## hydroxylated monoclinic HfO2 (-111) facet with 2.3 terminal OH and 2.3 μ-OH groups per nm², Cl atom (in Cl3Zr; bonded to Zr, and to Hf of the surface; Cl-Zr 2.53 Å, Cl-surface Hf 2.69 Å) of the adsorbed product of the step O-H* + ZrCl4 → O-ZrCl3* + HCl, adsorbed at an areal density of 0.76/nm²
r²SCAN+rVV10 results
remark: the product may have lower forms
height z (z = 0 at the top heavy atom of the adsorbate-free surface): 1.0 Å

## clean (100) surface of silicon with p(2×2) ordering of buckled dimers, O atom (bonded to C; O-C 1.15 Å; one of 2 alike) of intact adsorbed Co(CO)3(NO), adsorbed at an areal density of 0.85/nm²
r²SCAN+rVV10 results
height z (z = 0 at the top heavy atom of the adsorbate-free surface): 2.5 Å

## a-SiO2 (4.1 OH/nm²), Cl atom (bonded to Ta; Cl-Ta 2.33 Å; one of 4 alike) of intact adsorbed TaCl5, adsorbed at an areal density of 0.69/nm²
r²SCAN+rVV10 results
remark: one small patch, and a learned potential made the glass; the surface is metastable, as it has a lower form
height z (z = 0 at the top heavy atom of the adsorbate-free surface): 1.6 Å